At the rev-vdW-DF2 level, AlCpI adsorbed on Al/Cu-terminated η2-CuAl(001) (axes b < c < a) (remark: an adsorbate has partly split) shows a shortest adsorbate-to-substrate Al–Cu bond distance of 2.32 Å, a shortest adsorbate-to-substrate I–Al bond distance of 2.69 Å, a maximum Al-C bond length within the adsorbate of 2.38 Å, a longest intra-adsorbate C-C bond length of 1.43 Å and a r(Al–I) within the adsorbate of 3.21 Å.